First-principles data

scission of SiH$_3$CH$_3$* into CH$_3$* and SiH$_3$* on Si-terminated MoSi$_2$ (112) in its tetragonal form, precovered with 5.6 I atoms per nm², A = 1.24 nm²
functional: harmonic transition-state theory on rev-vdW-DF2
remark: this method missed its lab check on clean surfaces' barriers; the barrier may be far too high, as the path may not begin at the reactant's lowest pose; the surface itself rearranges; the layer rearranges into a higher form than its reference, and a lower one may exist; the search may have missed a lower arrangement of the layer
log10 of the reactive sticking probability at 300 °C, assuming no blocking by the layer: -21.1

Ru(acac)2(CO)$_2$* → Ru(CH$_3$C(O)CHC(CH$_2$)O)(acac)(CO)$_2$* + H* on Ru(10-15) with 4.1 CH$_3$ nm⁻² preadsorbed, 1.69 nm² cell, acac: acetylacetonate
functional: harmonic transition-state theory on rev-vdW-DF2
remark: this method missed its lab check on clean surfaces' barriers; any barrier to entering the layer is left out; may be too fast, as any rise to the separated fragments isn't counted
log10 of the reactive sticking probability at 300 °C, assuming no blocking by the layer: 0.0

reaction Si3H8* → SiH3SiH2SiH2* + H* on Si-terminated C54-TiSi2(111) precovered with 3.9 (Cp) per nm², A = 1.82 nm²
functional: harmonic transition-state theory on RPBE//rev-vdW-DF2
remark: the layer has a lower arrangement that the search missed; the barrier may be too high, as the path starts above the reactants' lowest state; the barrier may be too low, as DFT didn't follow the whole path
log10 of the reactive sticking probability at 300 °C, assuming no blocking by the layer: -31.5

loss of one H atom from adsorbed BH$_3$ to the Mo(321) surface, leaving BH$_2$* and H*, at a (CH$_3$)$_3$CN precoverage of 3.0 per nm², A = 1.67 nm²
functional: harmonic transition-state theory on rev-vdW-DF2
remark: this method missed its lab check on clean surfaces' barriers; the layer has a lower arrangement that the search missed; counts from the reactant's rearranged layer; the search may have missed a lower arrangement of the layer; any barrier to entering the layer is left out
log10 of the reactive sticking probability at 300 °C, assuming no blocking by the layer: 0.0

loss of one H atom from adsorbed CH$_3$OH to the Rh(111) surface, leaving CH$_3$O* and H*, at a PF$_3$ precoverage of 3.0 per nm², A = 1.01 nm²
functional: harmonic transition-state theory on optB88-vdW//rev-vdW-DF2
remark: the same calculation in rev-vdW-DF2 missed its lab check on clean surfaces' barriers; any barrier to entering the layer is left out
log10 of the reactive sticking probability at 300 °C, assuming no blocking by the layer: -2.7

reaction IrCl(CO)3* → IrCl(CO)2* + CO* on Si-terminated IrSi(011) (axes b < a < c) precovered with 7.6 Si per nm², A = 1.57 nm²
functional: harmonic transition-state theory on optB88-vdW//rev-vdW-DF2
remark: the same calculation in rev-vdW-DF2 missed its lab check on clean surfaces' barriers; only an estimate, as no saddle converged; may be too fast, as any rise to the separated fragments isn't counted
common logarithm of the reaction probability per molecule striking the surface from the gas at 300 °C: 0.0

loss of one H atom from adsorbed CH$_3$CH$_2$I to the Ir(111) surface, leaving CH$_3$CHI* and H*, at a CO precoverage of 7.8 per nm², A = 1.03 nm²
functional: harmonic transition-state theory on rev-vdW-DF2
remark: this method missed its lab check on clean surfaces' barriers; the barrier may be too high, as the path starts above the reactants' lowest state; the layer rearranges into a higher form than its reference, and a lower one may exist
log10 of the reactive sticking probability at 300 °C, assuming no blocking by the layer: -10.0

reaction Co(tmeda)Cl2* → Co(CH3N(CH2)CH2CH2N(CH3)CH3)Cl2* + H* on Si-terminated CoSi2(111) precovered with 2.7 N(CH3)2 per nm², 1.49 nm² cell, tmeda: tetramethylethylenediamine
functional: harmonic transition-state theory on optB88-vdW//rev-vdW-DF2
remark: the same calculation in rev-vdW-DF2 missed its lab check on clean surfaces' barriers; may be too fast, as any rise to the separated fragments isn't counted; further bonds break past the saddle
log10 of the reactive sticking probability at 300 °C, assuming no blocking by the layer: -7.0